DFT results

When Cs2LiFeCl6 (space group Fm-3m) is calculated with hybrid DFT (HSE06) (remark: not the ground state), the calculated band gap is 2.86 eV.
When Au3Al5 (space group Pmmm) is calculated with MACE-MPA-0 (machine-learned potential), the lowest optical phonon frequency at Γ (imaginary shown as negative) is -49.85 cm-1.
We ran DFT (r2SCAN) on Ge6Si5C3 (space group Cm) and found that its lattice parameter along the a axis is 25.69 Å, its cell parameter along the b axis is 3.586 Å, its c-axis lattice parameter is 5.155 Å, its mass per unit volume is 4.363 g/cc, its average nearest-neighbor distance ⟨dNN⟩ is 2.070 Å and its β (conventional cell) is 101.2 deg.
When CSi7 (space group P-4m2) is calculated with PET-OMAD-S (machine-learned potential), the GH is 59.05 GPa, the Young's modulus E in the Hill approximation is 149.2 GPa, the elastic stiffness constant C11 is 188.9 GPa, the elastic stiffness constant C12 is 51.46 GPa, the elastic stiffness constant C13 is 72.62 GPa and the elastic stiffness constant C33 is 174.8 GPa.
When Ga4Al2P3As3 (space group Pm) (+2.4% uniaxial strain along [100]) is calculated with rev-vdW-DF2 (remark: doubtful), the conduction-band effective mass is 0.18 m₀.
When VAu4 (space group I4/m) (parallel magnetic moments) is calculated with vdW-DF2, the calculated band gap is 0.00 eV.
When AgPbSeF (space group P4/nmm) is calculated with PET-MAD-S 1.6 (machine-learned potential), the formation energy from the elements is -1.20 eV per atom.
We ran DFT (r2SCAN) on Ba3SnS4 (space group Pmm2) and found that its formation energy from the elements is -1.92 eV per atom.